1. CrPdSb2, (10-10) surface slab, t ≈ 7 Å, outermost Sb atoms replaced with Si: PBEsol net spin moment 0.79 Bohr magnetons per atom